First-principles data

crystal	symmetry	case	functional	remark	ideal work of separation W_sep to create two unrelaxed surfaces [J m⁻²]	critical cleavage stress σ_c for rigid separation [GPa]	separation δ at maximum traction [Å]	ideal work of separation per severed bond (no relaxation) [eV]
Ga2O3	C2/m	cleavage on the (-201) plane, β-gallia-type structure, axes b < c < a, β = 104°, cut between atomic planes 1.07 Å apart, with Ga outermost on both sides	r2SCAN	not checked against measurements	5.09	35.7	0.45	3.57